Calculated properties

formula, symmetry, system, experimental value, theory, remark, result
tetragonal Hf5Zn, "P4/mmm, #123", "(110) slab, 8.9 Å thick layer", -, DFT-HSE06, -, mean density of states in a window of roughly ±0.2 eV centred on EF 0.939 states/eV per atom
orthorhombic CdZnS2, "Pmc2_1, #26", "(110) slab, 3.4 Å thick layer", -, DFT-PBEsol, -, VBM depth below vacuum 5.86 eV
trigonal RuCoCu2Al6, "P3m1, #156", "(11-20) slab, 4.1 Å thick layer", -, DFT-PBEsol, -, work function φ 4.48 eV
cubic SrPd4Ag, "F-43m, #216", "neutral Sr vacancy, 24-atom supercell, referenced to the pure elements", -, DFT-HSE06, doubtful: it includes the strain energy of another functional's geometry, formation energy 4.14 eV
monoclinic LaY5Bi6, "C2/m, #12", "(010) slab, 20.0 Å thick layer", -, SOGGA, -, work function φ 3.84 eV
Cr3Si-type Mo3Al, -, "Al-site In, 12.5% In doping", -, OFR2, -, mean density of states in a window of roughly ±0.4 eV centred on EF 0.460 states/eV per atom
cubic VRh3, "Pm-3m, #221", "Rh-site Ag, 1 of 24 replaced", -, MACE-MPA-0 (machine-learned potential), -, ΔE_sub 1.47 eV
tetragonal ZrPdHg2, "P4/mmm, #123", -, -, DFT (LDA), doubtful: the cell and its end members may not have kept one structure, "E_mix (ref. ZrHg and PdHg, both P4/mmm) 71.97 meV atom⁻¹"
double perovskite strontium aluminum tantalate, -, -, -, DFT-HSE06, -, computed widest DOS gap near the Fermi level EF 5.245 eV; computed HOMO-LUMO energy gap ΔEHL 5.245 eV
wolframite-type zinc molybdate, -, "Zn-site Cu, 1 of 4 replaced", -, RS-DDH, -, computed HOMO-LUMO energy gap ΔEHL 2.971 eV; net spin magnetic moment per cell 1 μB; largest local magnetic moment (spin contribution) 0.781 μB
trigonal In3Al3P2As4, "P3m1, #156", "P-site Si (next to 4 Al), 1 of 6 replaced", -, r2SCAN+D3(BJ)-ATM, "doubtful: the moment doesn't fit the electron count, so bands are partly filled on this k-mesh", net spin magnetic moment per cell 0.555 μB; largest local magnetic moment (spin contribution) 0.054 μB
tetragonal TaNi4P2, "P4_2/mnm, #136", -, -, DFT-HSE06, doubtful: it includes the strain energy of another functional's geometry, formation energy from the elements -0.64 eV atom⁻¹
orthorhombic Ca2GeS4, "Fddd, #70", "(010) slab, 12.1 Å thick layer", -, DFT-PBEsol, -, VBM depth below vacuum 6.08 eV
ScBr3, R-3, "sheet, 4 layers", "bulk ScBr3 (R-3): optical gap 3.5 eV (p to d band edge, approximate, optical absorption)", r2SCAN+D3(BJ), -, computed smallest direct gap 3.486 eV
tetragonal CsAuBr3 perovskite, "I4/mmm, #139", "(100) slab, 3.8 Å thick layer", "bulk CsAuBr3 (distorted perovskite, I4/mmm): optical gap 1.6 eV (optical reflectivity)", DFT-PBEsol, -, computed smallest direct gap 0.514 eV
Pd5Au2Al, I4/mmm, "neutral Al vacancy, 32-atom cell, from the pure elements", -, DFT-r2SCAN, -, formation energy 4.07 eV